Simulation summary

## bare Mo(110), triisobutylaluminium adsorbed on a full inhibitor layer of aniline (bound by aniline → C6H6N* + ½ H2; 2.6 per nm²), 1.54 nm² cell
optB88-vdW//r2SCAN+rVV10 results
remark: not checked against measurements
adsorption energy of the intact molecule, negative when bound: -1.32 eV

## amorphous HfO2 with 6.7×10¹⁴ OH/cm², reaction O-[C4H12NSi]* + Hf(OiPr)4 → O-Hf(OiPr)3* + [C4H12NSi]OiPr (Hf(OiPr)4 = tetraisopropoxohafnium) at a full inhibitor layer of bis(dimethylamino)dimethylsilane (bound by SiMe2(NMe2)2 + H* → SiC4H12N* + C2H7N; 1.7 per nm²), less one molecule per cell,, 1.19 nm² supercell
r2SCAN+rVV10 results
remark: not checked against measurements; crowded by its periodic images; one patch of a glass that a learned potential made
reaction barrier from the adsorbed state: 1.51 eV

## TiN(100) (clean surface), reaction [CHO2]* + Mo(CO)6 → [CHO2]Mo(CO)5* + CO at a full inhibitor layer of HCOOH (bound by HCOOH → CHO2* + ½ H2; 5.6 per nm²), less one molecule per cell,, 1.78 nm² supercell, gas pressure 10 Pa
transition-state theory on r2SCAN+rVV10 results
remark: not checked against measurements; from a constrained structure, not a true saddle; its electronic state is in doubt; with estimated vibrations
Ea(from adsorbed state, 250 °C) in the Arrhenius rate law: 1.65 eV
log10(A / s⁻¹) for the reaction from the adsorbed state at 250 °C: 13.1
common logarithm of the forward reaction rate coefficient (per second, from the adsorbed state) at 250 °C: -2.8

## bare (111) face of copper, reaction Ru(chd)(CO)3 → Ru(chd)(CO)2* + CO* (Ru(chd)(CO)3 = tricarbonyl(1,3-cyclohexadiene)ruthenium) at a full inhibitor layer of acetylacetone (enol) (bound by Hacac → C5H7O2* + ½ H2; 2.7 per nm²), 1.48 nm² supercell, gas pressure 10 Pa
transition-state theory on optB88-vdW//r2SCAN+rVV10 results
remark: not checked against measurements; an unconfirmed saddle; the inhibitors move aside, over an unknown barrier; with estimated vibrations
Ea(from adsorbed state, 250 °C) in the Arrhenius rate law: 1.10 eV
common logarithm of the forward reaction rate coefficient (per second, from the adsorbed state) at 250 °C: 1.9
common logarithm of the rate coefficient for the reverse process (per second) at 250 °C: -1.9
base-10 logarithm of the reactive sticking coefficient, 250 °C: -12.5

## amorphous SiO2 with 4.1×10¹⁴ OH/cm², reaction [C7H5O2]* + MoO2Cl2 → Cl* + [C7H5O2]MoO2Cl at a full inhibitor layer of benzoic acid (bound by PhCOOH + OH* → C7H5O2* + H2O; 3.4 per nm²), less one molecule per cell,, 1.45 nm² supercell
HSE06-D3(BJ)//r2SCAN+rVV10 results
remark: not checked against measurements; a higher saddle may lie on the way; from a constrained structure, not a true saddle; one patch of a glass that a learned potential made; the slab has a lower form
ETS − E(separated reactants): 0.34 eV
reaction barrier from the adsorbed state: 1.41 eV

## (110) face of tungsten with a half monolayer of atomic oxygen adsorbed in threefold hollow positions (2×1 periodicity), reaction Ru(EtCp)2 → C14H17Ru* + H* (by C-H scission, on the surface's metal atoms; Ru(EtCp)2 = bis(ethylcyclopentadienyl)ruthenium), 1.13 nm² supercell
optB88-vdW//r2SCAN+rVV10 results
remark: r2SCAN+rVV10 missed its lab check on barriers
reaction barrier from the adsorbed state: 0.67 eV
ETS − E(separated reactants): -0.40 eV

## bare (10-10) face of ruthenium, bis(ethylcyclopentadienyl)ruthenium adsorbed on a full inhibitor layer of aniline (bound by aniline → C6H6N* + ½ H2; 3.3 per nm²), less one molecule per cell,, 0.92 nm² supercell
transition-state theory on rev-vdW-DF2//r2SCAN+rVV10 results
remark: not checked against measurements; crowded by its periodic images; its electronic state is in doubt; r2SCAN+rVV10's magnetism here may be an artefact; with estimated vibrations
Arrhenius E_des for intact molecular desorption at 250 °C: 1.00 eV
log10 of the first-order rate constant for molecular desorption in s⁻¹ at 150 °C: 6.3
log10 of the first-order rate constant for molecular desorption in s⁻¹ at 250 °C: 8.6
log10 of the first-order rate constant for molecular desorption in s⁻¹ at 350 °C: 10.1

## amorphous Al2O3 with 7.2×10¹⁴ OH/cm², reaction SiPh(OMe)3 → SiPh(OMe)2* + OMe* (with one of the surface's OH pulled off it and onto the Si, so that the unit has no bond to the surface; SiPh(OMe)3 = trimethoxy(phenyl)silane), 2.22 nm² supercell, gas pressure 10 Pa
transition-state theory on ωB97M-V//r2SCAN+rVV10 results
remark: r2SCAN+rVV10 missed its lab check on sticking probabilities; a higher saddle may lie on the way; a product has no bond to the surface, and might desorb; one patch of a glass that a learned potential made; the product can fall back, so it assumes a further step that takes 1 s; the slab has a lower form; with estimated vibrations
log10 of the net rate per site in s⁻¹ at 150 °C, ignoring competing reactions: -7.0
log10 of the net rate per site in s⁻¹ at 250 °C, ignoring competing reactions: -6.4
log10 of the net rate per site in s⁻¹ at 350 °C, ignoring competing reactions: -8.0
log10 of the net rate per site in s⁻¹ at 450 °C, ignoring competing reactions: -9.2

## Cu2O(100) with 5.6 μ-OH/nm² (a copper native-oxide model) bearing the O-MoF5* product of O-H* + MoF6 → O-MoF5* + HF, reaction MoF5* + H2 → MoHF4* + HF, 1.43 nm² supercell, gas pressure 10 Pa
transition-state theory on HSE06-D3(BJ)//r2SCAN+rVV10 results
remark: not checked against measurements; a lower path may exist; a spin crossing wasn't calculated; its electronic state is in doubt; other bonds change too; the precursor's own reaction is doubtful; the saddle covers only part of the step
log10 of the net rate per site in s⁻¹ at 150 °C, ignoring competing reactions: -10.9
log10 of the net rate per site in s⁻¹ at 250 °C, ignoring competing reactions: -7.7
log10 of the net rate per site in s⁻¹ at 350 °C, ignoring competing reactions: -5.7
log10 of the net rate per site in s⁻¹ at 450 °C, ignoring competing reactions: -4.4

## a-MoO3 with 4.1 OH/nm² (Mo native oxide model), reaction Ru(EtCp)2 → C14H17Ru* + H* (by C-H scission, and then H2O leaves to the gas; Ru(EtCp)2 = bis(ethylcyclopentadienyl)ruthenium) at a full inhibitor layer of 3-hexyne (bound by hexyne + H* → C6H11*; 2.7 per nm²), less one molecule per cell,, 1.46 nm² supercell
r2SCAN+rVV10 results
remark: not checked against measurements; from a constrained structure, not a true saddle; one patch of a glass that a learned potential made
ETS − E(separated reactants): 0.44 eV
reaction barrier from the adsorbed state: 1.24 eV
shift of the transition-state energy by the inhibitor, inhibited less uninhibited surface, each at its best site: 0.38 eV

## amorphous WO3 surface bearing 4.1 OH groups per square nanometer, a model of the native oxide on W metal, reaction [C2H5O]* + MoCl5 → Cl* + [C2H5O]MoCl4 at a full inhibitor layer of ethanol (bound by EtOH + OH* → C2H5O* + H2O; 3.4 per nm²), less one molecule per cell,, 1.46 nm² supercell
optB88-vdW//r2SCAN+rVV10 results
remark: not checked against measurements; one patch of a glass that a learned potential made
reaction energy to the adsorbed products, relative to the separated reactants: -0.81 eV
reaction energy to the fully separated products, referenced to the separated reactants: 0.16 eV

## amorphous Si3N4 with 4.3 NH2 and 4.3 NH per nm², carrying the product of RuCpEt(CO)2 → RuC9H10O2* (with new covalent bonds), H2 adsorbed, 1.16 nm² cell, gas at 10 Pa
transition-state theory on HSE06-D3(BJ)//r2SCAN+rVV10 results
remark: not checked against measurements; one patch of a glass that a learned potential made; the reference surface relaxed to a lower form; the slab has a lower form
log10 of the equilibrium fractional coverage by the intact molecule at 250 °C, ignoring reactions: -7.7